C5H5N9O6 (P-1) was studied in r²SCAN+rVV10, where its nitrogen 2p occupation number per atom equals 2.9 and its normalized first moment of the occupied N 2p projected density of states about the VBM equals -5.14 eV.

ZnCo3La2Ge4 (P-4m2) was studied in r²SCAN, where its lanthanum 5d occupation number per atom equals 2.3, its lanthanum 5d band centre (filled states only, Fermi level at zero) equals -2.75 eV, its lanthanum 4f occupation number per atom equals 0.2, its lanthanum 4f band centre (filled states only, Fermi level at zero) equals -1.61 eV, its cobalt 3d occupation number per atom equals 7.9 and its cobalt 3d band centre (filled states only, Fermi level at zero) equals -1.66 eV.

Ga3Au4PdLa2 (P-4m2) was studied in r²SCAN, where its gold 5d occupation number per atom equals 9.5, its gold 5d band centre (filled states only, Fermi level at zero) equals -5.10 eV, its gallium 4s occupation number per atom equals 1.3, its gallium 4s band centre (filled states only, Fermi level at zero) equals -6.59 eV, its gallium 4p occupation number per atom equals 2.4 and its gallium 4p band centre (filled states only, Fermi level at zero) equals -3.05 eV.

Within r²SCAN, Ni4RhPt5 (P4/mmm) is found to have a nickel 3d occupation number per atom of 8.7, a nickel 3d band centre (filled states only, Fermi level at zero) of -2.06 eV, a rhodium 4d occupation number per atom of 8.2, a rhodium 4d band centre (filled states only, Fermi level at zero) of -2.71 eV, a platinum 5d occupation number per atom of 9.0 and a platinum 5d band centre (filled states only, Fermi level at zero) of -3.70 eV.

Within r²SCAN+rVV10, RbLiMnTe2 (I-4m2) is found to have a rubidium 4p occupation number per atom of 6.0, a normalized first moment of the occupied Rb 4p projected density of states about the VBM of -11.28 eV, a manganese 3d occupation number per atom of 5.4, a normalized first moment of the occupied Mn 3d projected density of states about the VBM of -2.86 eV, a tellurium 5s occupation number per atom of 1.8 and a normalized first moment of the occupied Te 5s projected density of states about the VBM of -10.32 eV.

Np2AgTl2Se6 (P-1) was studied in r²SCAN+rVV10, where its neptunium 5f occupation number per atom equals 3.9, its neptunium 5f band centre (filled states only, Fermi level at zero) equals -0.99 eV, its selenium 4p occupation number per atom equals 4.4 and its selenium 4p band centre (filled states only, Fermi level at zero) equals -2.14 eV.

Rh5NiMn6 (Immm) was studied in r²SCAN, where its manganese 3d occupation number per atom equals 5.5, its manganese 3d band centre (filled states only, Fermi level at zero) equals -2.57 eV, its nickel 3d occupation number per atom equals 8.8, its nickel 3d band centre (filled states only, Fermi level at zero) equals -2.19 eV, its rhodium 4d occupation number per atom equals 8.5 and its rhodium 4d band centre (filled states only, Fermi level at zero) equals -2.59 eV.

La2Cu(SeO3)4 (P21/c) was studied in r²SCAN+U, where its lanthanum 5d occupation number per atom equals 1.1, its normalized first moment of the occupied La 5d projected density of states about the VBM equals -3.17 eV, its lanthanum 4f occupation number per atom equals 0.2, its normalized first moment of the occupied La 4f projected density of states about the VBM equals -2.12 eV, its copper 3d occupation number per atom equals 9.2 and its normalized first moment of the occupied Cu 3d projected density of states about the VBM equals -3.31 eV.

ThScCsSe5 (Cmcm) was studied in r²SCAN+rVV10, where its cesium 5p occupation number per atom equals 6.0, its normalized first moment of the occupied Cs 5p projected density of states about the VBM equals -8.12 eV, its scandium 3d occupation number per atom equals 1.6, its thorium 6d occupation number per atom equals 2.4, its thorium 5f occupation number per atom equals 0.6 and its normalized first moment of the occupied Th 5f projected density of states about the VBM equals -1.50 eV.

AlIn5Y6 (Cmmm) was studied in r²SCAN, where its aluminum 3p occupation number per atom equals 2.2 and its aluminum 3p band centre (filled states only, Fermi level at zero) equals -2.16 eV.

Within r²SCAN+rVV10, C12H21ClN2O (P-1) is found to have a nitrogen 2p occupation number per atom of 3.5, a normalized first moment of the occupied N 2p projected density of states about the VBM of -6.13 eV, a chlorine 3p occupation number per atom of 5.7 and a normalized first moment of the occupied Cl 3p projected density of states about the VBM of -1.62 eV.

Ti6Ge2Si (P-62m) was studied in r²SCAN, where its titanium 3d occupation number per atom equals 3.0, its titanium 3d band centre (filled states only, Fermi level at zero) equals -1.37 eV, its germanium 4s occupation number per atom equals 1.4, its germanium 4s band centre (filled states only, Fermi level at zero) equals -8.96 eV, its germanium 4p occupation number per atom equals 3.3 and its germanium 4p band centre (filled states only, Fermi level at zero) equals -2.86 eV.

C11H17NO2 (P21) was studied in r²SCAN+rVV10, where its nitrogen 2p occupation number per atom equals 4.1 and its normalized first moment of the occupied N 2p projected density of states about the VBM equals -4.44 eV.

Within r²SCAN, LaCF (C2/m) is found to have a lanthanum 5d occupation number per atom of 1.4, a lanthanum 5d band centre (filled states only, Fermi level at zero) of -4.12 eV, a lanthanum 4f occupation number per atom of 0.2, a lanthanum 4f band centre (filled states only, Fermi level at zero) of -3.24 eV, a carbon 2p occupation number per atom of 2.8 and a carbon 2p band centre (filled states only, Fermi level at zero) of -4.06 eV.

Within r²SCAN, CuPd2Ta (I4/mmm) is found to have a tantalum 5d occupation number per atom of 3.9, a tantalum 5d band centre (filled states only, Fermi level at zero) of -3.35 eV, a palladium 4d occupation number per atom of 9.2, a palladium 4d band centre (filled states only, Fermi level at zero) of -4.30 eV, a copper 3d occupation number per atom of 9.7 and a copper 3d band centre (filled states only, Fermi level at zero) of -3.43 eV.

Within r²SCAN, CuNiZrSc (F-43m) is found to have a scandium 3d occupation number per atom of 1.9, a scandium 3d band centre (filled states only, Fermi level at zero) of -2.24 eV, a zirconium 4d occupation number per atom of 3.3, a zirconium 4d band centre (filled states only, Fermi level at zero) of -2.27 eV, a nickel 3d occupation number per atom of 8.8 and a nickel 3d band centre (filled states only, Fermi level at zero) of -2.19 eV.

Within r²SCAN, AuPdNb3 (I4mm) is found to have a niobium 4d occupation number per atom of 4.2, a niobium 4d band centre (filled states only, Fermi level at zero) of -2.01 eV, a palladium 4d occupation number per atom of 9.2, a palladium 4d band centre (filled states only, Fermi level at zero) of -3.35 eV, a gold 5d occupation number per atom of 9.5 and a gold 5d band centre (filled states only, Fermi level at zero) of -5.14 eV.

D023 Ag3Mg was studied in r²SCAN, where its silver 4d occupation number per atom equals 9.9 and its silver 4d band centre (filled states only, Fermi level at zero) equals -5.11 eV.

Mg2Pd (Fd-3m) was studied in r²SCAN, where its palladium 4d occupation number per atom equals 9.7 and its palladium 4d band centre (filled states only, Fermi level at zero) equals -3.21 eV.

K2PbThS4 (P2/m) was studied in r²SCAN+rVV10, where its thorium 5f occupation number per atom equals 0.6, its normalized first moment of the occupied Th 5f projected density of states about the VBM equals -1.54 eV, its sulfur 3p occupation number per atom equals 4.8 and its normalized first moment of the occupied S 3p projected density of states about the VBM equals -1.93 eV.

Within r²SCAN+U, BaMnP2O8 (P-3) is found to have an oxygen 2p occupation number per atom of 5.0 and a normalized first moment of the occupied O 2p projected density of states about the VBM of -2.64 eV.

Within r²SCAN, MgPd2Au6 (P42/mnm) is found to have a palladium 4d occupation number per atom of 9.5, a palladium 4d band centre (filled states only, Fermi level at zero) of -2.35 eV, a gold 5d occupation number per atom of 9.8 and a gold 5d band centre (filled states only, Fermi level at zero) of -4.38 eV.

Within r²SCAN, HgCuAgGeS4 (I-4) is found to have a silver 4d occupation number per atom of 9.8, a normalized first moment of the occupied Ag 4d projected density of states about the VBM of -3.44 eV, a copper 3d occupation number per atom of 9.7, a normalized first moment of the occupied Cu 3d projected density of states about the VBM of -1.68 eV, a mercury 5d occupation number per atom of 10 and a normalized first moment of the occupied Hg 5d projected density of states about the VBM of -7.12 eV.

LaWO4Cl (Pnma) was studied in r²SCAN, where its oxygen 2p occupation number per atom equals 4.8, its normalized first moment of the occupied O 2p projected density of states about the VBM equals -2.26 eV, its chlorine 3p occupation number per atom equals 5.5 and its normalized first moment of the occupied Cl 3p projected density of states about the VBM equals -1.09 eV.